Computed values

HSE06@PBE predicts that WMo3S8 in P-6m2 has a calculated bandgap energy of 1.27 eV.